First-principles data

When monoclinic (P21/c) Hf0.5Zr0.5O2 with Y on 3.12% of the cation sites, Gd on 3.12% of the cation sites and compensating vacancies on 1.56% of the O sites (stress-free, one quasi-random Hf15Zr15YGdO63 cell) is calculated with HSE06 on r²SCAN+rVV10 geometries (remark: not checked against measurements; 4f levels left out), the energy of the highest filled state with respect to the polar Pca2_1 phase's, with the anions as the alignment reference is 0.04 eV and the conduction band minimum relative to that of the polar Pca21 phase (aligned at the anions) is 0.46 eV.
We ran HSE06 on r²SCAN+rVV10 geometries on tetragonal (P42/nmc) Hf0.5Zr0.5O2 with Y on 3.12% of the cation sites and Ta on 3.12% of the cation sites (stress-free, one quasi-random Hf15Zr15YTaO64 cell) (remark: not checked against measurements) and found that its energy of the highest filled state with respect to the polar Pca2_1 phase's, with the anions as the alignment reference is -0.17 eV and its conduction band minimum relative to that of the polar Pca21 phase (aligned at the anions) is 0.08 eV.
We ran HSE06 on r²SCAN+rVV10 geometries on molybdenum-doped monoclinic HfO2, S.G. P21/c, cation-site fractions 12.5% Mo and 6.25% compensating vacancies (stress-free, one quasi-random Hf26Mo4O64 cell) (remark: not checked against measurements) and found that its energy of the highest filled state with respect to the polar Pca2_1 phase's, with the anions as the alignment reference is 0.05 eV and its conduction band minimum relative to that of the polar Pca21 phase (aligned at the anions) is -0.53 eV.
When tetragonal (P42/nmc) Hf0.5Zr0.5O2 with N on 3.12% of the anion sites and compensating vacancies on 1.56% of the O sites (stress-free, one quasi-random Hf16Zr16O61N2 cell) is calculated with HSE06 on r²SCAN+rVV10 geometries (remark: not checked against measurements), the energy of the highest filled state with respect to the polar Pca2_1 phase's, with the anions as the alignment reference is 0.13 eV and the conduction band minimum relative to that of the polar Pca21 phase (aligned at the anions) is 0.67 eV.
When indium-doped ZrO2, antipolar orthorhombic phase (Pbca), 12.5% of cation sites doped, 3.12% of oxygen sites vacant as compensation (stress-free, one quasi-random Zr28In4O62 cell) is calculated with HSE06 on r²SCAN+rVV10 geometries (remark: not checked against measurements), the energy of the highest filled state with respect to the polar Pca2_1 phase's, with the anions as the alignment reference is -0.09 eV and the conduction band minimum relative to that of the polar Pca21 phase (aligned at the anions) is 0.13 eV.
We ran HSE06 on r²SCAN+rVV10 geometries on tetragonal (P42/nmc) ZrO2 with Cr on 12.5% of the cation sites and compensating vacancies on 3.12% of the O sites (stress-free, one quasi-random Zr28Cr4O62 cell) (remark: not checked against measurements; the tetragonal cell is distorted, and is tetragonal only on average) and found that its energy of the highest filled state with respect to the polar Pca2_1 phase's, with the anions as the alignment reference is 0.19 eV and its conduction band minimum relative to that of the polar Pca21 phase (aligned at the anions) is -0.32 eV.
We ran HSE06 on r²SCAN+rVV10 geometries on tetragonal (P42/nmc) HfO2 with Sn on 6.25% of the cation sites and uncompensated vacancies on 3.12% of the O sites (stress-free, one quasi-random Hf30Sn2O62 cell) (remark: not checked against measurements) and found that its energy of the highest filled state with respect to the polar Pca2_1 phase's, with the anions as the alignment reference is 0.20 eV and its conduction band minimum relative to that of the polar Pca21 phase (aligned at the anions) is 0.56 eV.
We ran HSE06 on r²SCAN+rVV10 geometries on charge-compensated B-doped tetragonal ZrO2 (P42/nmc) with B on 6.25% of cation sites and vacancies on 1.56% of O sites (stress-free, one quasi-random Zr30B2O63 cell) (remark: not checked against measurements; the tetragonal cell is distorted, and is tetragonal only on average) and found that its energy of the highest filled state with respect to the polar Pca2_1 phase's, with the anions as the alignment reference is 0.01 eV and its conduction band minimum relative to that of the polar Pca21 phase (aligned at the anions) is 0.15 eV.
We ran HSE06 on r²SCAN+rVV10 geometries on antipolar orthorhombic (Pbca) HfO2 with Y on 12.5% of the cation sites and compensating vacancies on 3.12% of the O sites, with the dopants filling adjacent cation planes in turn, normal to the polar phase's a axis (stress-free, Hf28Y4O62 cell) (remark: not checked against measurements) and found that its energy of the highest filled state with respect to the polar Pca2_1 phase's, with the anions as the alignment reference is -0.08 eV and its conduction band minimum relative to that of the polar Pca21 phase (aligned at the anions) is -0.09 eV.
When tetragonal (P42/nmc) Hf0.5Zr0.5O2 with Ge on 3.12% of the cation sites and uncompensated vacancies on 3.12% of the O sites (stress-free, one quasi-random Zr16Hf15GeO62 cell) is calculated with HSE06 on r²SCAN+rVV10 geometries (remark: not checked against measurements), the energy of the highest filled state with respect to the polar Pca2_1 phase's, with the anions as the alignment reference is 0.83 eV and the conduction band minimum relative to that of the polar Pca21 phase (aligned at the anions) is 0.36 eV.
We ran HSE06 on r²SCAN+rVV10 geometries on P42/nmc HfO2 containing 12.5 cation% Al, 6.25 cation% Ge and compensating vacancies on 3.12% of O sites (stress-free, one quasi-random Hf26Al4Ge2O62 cell) (remark: not checked against measurements; the polar phase is strongly distorted; the tetragonal cell is distorted, and is tetragonal only on average) and found that its energy of the highest filled state with respect to the polar Pca2_1 phase's, with the anions as the alignment reference is 0.05 eV and its conduction band minimum relative to that of the polar Pca21 phase (aligned at the anions) is 0.41 eV.
We ran HSE06 on r²SCAN+rVV10 geometries on Mn-doped m-ZrO2 (P21/c), 9.38 cat% Mn, with 4.69% compensating O vacancies (stress-free, one quasi-random Zr29Mn3O61 cell) (remark: not checked against measurements; a more distorted form of the stress-free polar phase is lower) and found that its energy of the highest filled state with respect to the polar Pca2_1 phase's, with the anions as the alignment reference is -0.02 eV and its conduction band minimum relative to that of the polar Pca21 phase (aligned at the anions) is -0.25 eV.
When Sc-doped m-HfO2 (P21/c), 18.8 cat% Sc, with 4.69% compensating O vacancies (stress-free, one quasi-random Hf26Sc6O61 cell) is calculated with HSE06 on r²SCAN+rVV10 geometries (remark: not checked against measurements; the polar phase is strongly distorted; a more distorted form of the stress-free polar phase is lower), the energy of the highest filled state with respect to the polar Pca2_1 phase's, with the anions as the alignment reference is -0.10 eV and the conduction band minimum relative to that of the polar Pca21 phase (aligned at the anions) is -0.08 eV.
When Mg-doped m-Hf0.5Zr0.5O2 (P21/c), 9.38 cat% Mg, with 4.69% compensating O vacancies (stress-free, one quasi-random Zr15Hf14Mg3O61 cell) is calculated with HSE06 on r²SCAN+rVV10 geometries (remark: not checked against measurements), the energy of the highest filled state with respect to the polar Pca2_1 phase's, with the anions as the alignment reference is -0.16 eV and the conduction band minimum relative to that of the polar Pca21 phase (aligned at the anions) is -0.12 eV.
When Cd-doped m-HfO2 (P21/c), 9.38 cat% Cd, with 4.69% compensating O vacancies (stress-free, one quasi-random Hf29Cd3O61 cell) is calculated with HSE06 on r²SCAN+rVV10 geometries (remark: not checked against measurements), the energy of the highest filled state with respect to the polar Pca2_1 phase's, with the anions as the alignment reference is -0.12 eV and the conduction band minimum relative to that of the polar Pca21 phase (aligned at the anions) is 0.10 eV.
When P21/c ZrO2 co-doped with 3.12% Y and 3.12% Ga on the cation sublattice, charge-compensated by vacancies on 1.56% of O sites (stress-free, one quasi-random Zr30YGaO63 cell) is calculated with HSE06 on r²SCAN+rVV10 geometries (remark: not checked against measurements), the energy of the highest filled state with respect to the polar Pca2_1 phase's, with the anions as the alignment reference is -0.01 eV and the conduction band minimum relative to that of the polar Pca21 phase (aligned at the anions) is 0.15 eV.
We ran HSE06 on r²SCAN+rVV10 geometries on antipolar HfO2 (orthorhombic, Pbca, No. 61) with cation-site occupancies of 6.25% Gd and 3.12% Ce and a compensating O-site vacancy fraction of 1.56% (stress-free, one quasi-random Hf29Gd2CeO63 cell) (remark: not checked against measurements; 4f levels left out) and found that its energy of the highest filled state with respect to the polar Pca2_1 phase's, with the anions as the alignment reference is -0.09 eV and its conduction band minimum relative to that of the polar Pca21 phase (aligned at the anions) is 0.25 eV.
When aluminum-doped HfO2, antipolar orthorhombic phase (Pbca), 6.25% of cation sites doped, 1.56% of oxygen sites vacant as compensation (stress-free, one quasi-random Hf30Al2O63 cell) is calculated with HSE06 on r²SCAN+rVV10 geometries (remark: not checked against measurements), the energy of the highest filled state with respect to the polar Pca2_1 phase's, with the anions as the alignment reference is 0.09 eV and the conduction band minimum relative to that of the polar Pca21 phase (aligned at the anions) is 0.01 eV.
When the monoclinic P21/c phase of HfO2 with 3.12 cat.% Si and an uncompensated O-vacancy site fraction of 3.12% (stress-free, one quasi-random Hf31SiO62 cell) is calculated with HSE06 on r²SCAN+rVV10 geometries (remark: not checked against measurements), the energy of the highest filled state with respect to the polar Pca2_1 phase's, with the anions as the alignment reference is -0.50 eV and the conduction band minimum relative to that of the polar Pca21 phase (aligned at the anions) is -0.49 eV.
We ran HSE06 on r²SCAN+rVV10 geometries on tellurium-doped tetragonal-phase ZrO2 (P42/nmc), doping level 3.12% of cation sites (stress-free, one quasi-random Zr31TeO64 cell) (remark: not checked against measurements) and found that its energy of the highest filled state with respect to the polar Pca2_1 phase's, with the anions as the alignment reference is 0.01 eV and its conduction band minimum relative to that of the polar Pca21 phase (aligned at the anions) is 0.03 eV.
When antipolar orthorhombic (Pbca) HfO2 with Ba on 3.12% of the cation sites and compensating vacancies on 1.56% of the O sites (stress-free, one quasi-random Hf31BaO63 cell) is calculated with HSE06 on r²SCAN+rVV10 geometries (remark: not checked against measurements), the energy of the highest filled state with respect to the polar Pca2_1 phase's, with the anions as the alignment reference is -0.09 eV and the conduction band minimum relative to that of the polar Pca21 phase (aligned at the anions) is 0.17 eV.
When the monoclinic P21/c phase of ZrO2 with 3.12 cat.% Ge and an uncompensated O-vacancy site fraction of 3.12% (stress-free, one quasi-random Zr31GeO62 cell) is calculated with HSE06 on r²SCAN+rVV10 geometries (remark: not checked against measurements), the energy of the highest filled state with respect to the polar Pca2_1 phase's, with the anions as the alignment reference is 0.59 eV and the conduction band minimum relative to that of the polar Pca21 phase (aligned at the anions) is 0.06 eV.
We ran HSE06 on r²SCAN+rVV10 geometries on lead-doped Hf0.5Zr0.5O2, antipolar orthorhombic phase (Pbca), 3.12% of cation sites doped, 1.56% of oxygen sites vacant as compensation (stress-free, one quasi-random Zr16Hf15PbO63 cell) (remark: not checked against measurements) and found that its energy of the highest filled state with respect to the polar Pca2_1 phase's, with the anions as the alignment reference is 0.00 eV and its conduction band minimum relative to that of the polar Pca21 phase (aligned at the anions) is 0.05 eV.
When Sn-doped antipolar o-HfO2 (Pbca) with Sn on 3.12% of cation sites and 1.56% of O sites vacant without charge compensation (stress-free, one quasi-random Hf31SnO63 cell) is calculated with HSE06 on r²SCAN+rVV10 geometries (remark: not checked against measurements), the energy of the highest filled state with respect to the polar Pca2_1 phase's, with the anions as the alignment reference is 0.05 eV and the conduction band minimum relative to that of the polar Pca21 phase (aligned at the anions) is -0.06 eV.